| formula | space group | case | theory | remark | A$_{iso}$(¹⁷⁷Hf) [MHz] | dipolar ¹⁷⁷Hf hyperfine coupling constant T (A∥ = a$_{iso}$ + 2T) [MHz] |
|---|---|---|---|---|---|---|
| o-HfO$_2$ | Pca2$_1$ | H-La pair (H$_\text{i}$–La$_\text{Hf}$), charge +1, spin 1/2, about C1 symmetry, nucleus: Hf with 7 O at 2.02 to 2.29 Å, 2.09 Å from the atom with the most spin | PBEsol on HSE06 geometries | a lower, rearranged state exists; the electron may be partly the host's own; the isotropic part lacks core polarization | -16.9 | -0.80 |